Simulation summary

Zn3InAlSe5S [R3, #146] by HSE06 (remark: doubtful: it includes the strain energy of another functional's geometry) -> energy of mixing from Zn3InAlSe6 and Zn3InAlS6 in the R3 structure 5.869 meV/atom